Calculated properties

Compound & Space group & Method & Total magnetic moment per atom [μB per atom] \\
\hline
Ba2RuVO6 & P4/mmm & PBE & 0.1 \\